{"compound": "CoCuAl2", "space_group": "R3m", "method": "EAM (force field)", "remark": "doubtful: it relaxed to a cell whose proportions differ from the given one's by over 8%", "G_H [GPa]": 34.79, "VRH-averaged elastic modulus E [GPa]": 92.20, "elastic constant C11 [GPa]": 138.1, "elastic constant C12 [GPa]": 63.05, "elastic constant C13 [GPa]": 57.95, "elastic constant C33 [GPa]": 158.3}
{"compound": "scandium gallium aluminum oxide (Sc2GaAlO6)", "space_group": "Cm", "method": "DFT-PBEsol", "average volume per atom [Å³/atom]": 11}